Calculated properties

crystal  case  functional  remark  result
amorphous In-Ga-Zn oxide (In:Ga:Zn = 3:2:1)  O atom (bonded to 1 In, 1 Ga and 1 Zn; 1.93 Å from the defect) at interstitial H (charge -1; as a hydroxyl; nearest metals Zn at 2.3 Å, In at 2.5 Å, Ga at 2.6 Å, In at 2.8 Å and In at 3.4 Å)  HSE06 on r2SCAN geometries  such values missed their lab check; a learned potential made the glass; it may ionize in a larger cell; metals trap two of the electrons, and in HSE06 such forms are almost never as stable as charge +1  quadrupole coupling C_Q of ¹⁷O 4.77 MHz
(10$\bar{1}$0)-plane 180° domain wall of wz-CuBr  m-plane IDB*, -3% basal-plane biaxial strain  r2SCAN+rVV10  -  mean bond length of Cu (inside a domain) 2.416 Å; mean bond length of Cu (at the wall) 2.478 Å
the reaction cyclo[CH(SiI2)CHCHCHCH]* → (Cp)* + SiI2* on Si-terminated C49-TiSi2(021) (axes a < c < b)  -  harmonic transition-state theory on optB88-vdW//rev-vdW-DF2  the same calculation in rev-vdW-DF2 missed its lab check on barriers; an adsorbate has partly split  log10 of the backward rate constant in s⁻¹ (300 °C, per site at unit coverages) 1.9
bare m-ZrO$_2$($\bar{1}$11) surface  ordered monolayer of the amine C4H11N (R-NH2 → RNH2*, R = butyl), 2.25 molecules per square nanometre, with 1 in the computational cell  rev-vdW-DF2  this kind of calculation missed its lab check; such changes were mostly too negative  change in work function on coating (the step in the vacuum level, with no band bending) -1.35 eV
reaction RhO(cod)* → Rh(cod)* + O* on Rh(211)  cod: 1,5-cyclooctadiene  harmonic transition-state theory on optB88-vdW//rev-vdW-DF2  the same calculation in rev-vdW-DF2 missed its lab check on barriers  log10 of the forward rate constant in s⁻¹ (200 °C) 10.4; log10 of the forward rate constant in s⁻¹ (300 °C) 10.9; log10 of the forward rate constant in s⁻¹ (400 °C) 11.2; log10 of the backward rate constant in s⁻¹ (300 °C, per site at unit coverages) 6.9
gaseous CoCp2⁺  singlet, cation of: bis(cyclopentadienyl)cobalt  ωB97X-D3(BJ)  -  Hirshfeld charge on the Co atom 0.19 e; Hirshfeld charge on each cyclopentadienyl ligand 0.41 e
substitutional nitrogen impurity (N_O) in amorphous In-Ga-Zn-O of composition In:Ga:Zn = 5:1:3  where the host O had bonds of 1.79 Å to Ga, 1.88 Å to Zn and 2.10 Å to In  HSE06 (relaxed in HSE06)  a learned potential made the glass; not checked against measurements, and a related check on crystals missed; one site in one model  effective correlation energy U 0.12 eV
gas-phase electron-impact dissociative ionization CoCl + e⁻ → Cl⁺ + Co + 2e⁻  -  B2GP-PLYP-D3(BJ)//ωB97X-D3(BJ)  not checked against measurements; the double hybrid and the other functionals disagree; spin-contaminated; an electronic state is unsure  thermochemical threshold energy at 0 K 16.13 eV